formula, functional, remark, energy of the proposed path's top above the separately adsorbed reactants [eV]
the reaction MoO2I2* + Si* → MoO2I* + SiI* on Mo(111), r2SCAN+rVV10//rev-vdW-DF2, "the same calculation in rev-vdW-DF2 missed its lab check; a bond is so stretched that an adsorbate may be little more than its pieces; no saddle, and the path may rise further; a reactant or product has no intact minimum", 1.45